DFT results

We ran r2SCAN on ScPd2 (Pnma) and found that its incompressibility is 142 GPa.
When TaPd<sub>6</sub>Te (P4/mmm) is calculated with r2SCAN, the tantalum electric field gradient (V<sub>zz</sub>) is -0.58 ×10²¹ V/m², the Ta quadrupolar asymmetry parameter η<sub>Q</sub> is 0.00, the Ta quadrupolar coupling magnitude is 44.2 MHz, the maximum tantalum nuclear quadrupole resonance (NQR) frequency is 9.47 MHz, the tellurium electric field gradient (V<sub>zz</sub>) is -4.31 ×10²¹ V/m² and the Te quadrupolar asymmetry parameter η<sub>Q</sub> is 0.00.